According to PBE0@PBE, W2SSe3 in Pmn21 (-1.5% biaxial strain in the (001) plane) has a calculated band gap of 2.0 eV.
According to GGA-PBE, rock-salt SrS in Fm-3m (at 1.5 GPa) has a calculated band gap of 2.5 eV. When SrS (face-centred cubic, Fm-3m) at ambient pressure is measured, the band gap is 4.3 eV.
At the LDA level, orthorhombic LiInOTe in Pmm2, #25 (+1.6% biaxial strain in the (001) plane, other dimensions held) shows a calculated band gap of 0.0 eV.
According to GGA-PBEsol, monoclinic HgZn7Se4S4 in Pm, #6 (-1% biaxial strain in the (001) plane) has a calculated band gap of 1.1 eV.